## MgTi4InC2 (P-6m2), neutral Ti-on-In antisite, 32-atom cell
r2SCAN meta-GGA results
DOS within ~0.4 eV of EF: 0.655 states/eV per atom